Computed values

Within transition-state theory on HSE06-D3(BJ)//r2SCAN+rVV10, the reaction O-H* + Hf(OiPr)4 → O-Hf(OiPr)3* + iPrOH (Hf(OiPr)4 = tetraisopropoxohafnium) at a full inhibitor layer of bis(dimethylamino)dimethylsilane (bound by SiMe2(NMe2)2 + H* → SiC4H12N* + C2H7N; 1.7 per nm²) on amorphous HfO2 with 6.7 OH per nm² (1.19 nm² cell, gas at 10 Pa) (remark: not checked against measurements; a surface atom is drawn up, over an unknown barrier; one patch of a glass that a learned potential made; with estimated vibrations) is found to have an Arrhenius-form activation energy for release of the gaseous product from the surface at 250 °C of 0.54 eV and a log10 of the first-order rate constant for desorption of the gaseous product in s⁻¹ at 250 °C of 12.1.